MoO2Br2 adsorbed on Si-terminated tetragonal MoSi2(112) precovered with 6.5 CH3 per nm², 1.24 nm² cell; RPBE//rev-vdW-DF2 (remark: the same calculation in rev-vdW-DF2 missed its lab check on clean surfaces; the surface itself rearranges; the layer rearranges into a higher form than its reference, and a lower one may exist; it may split as it lands; the layer has a lower arrangement that the search missed; may include a further rebuilding of the surface); adsorption energy (negative values indicate binding) 1.27 eV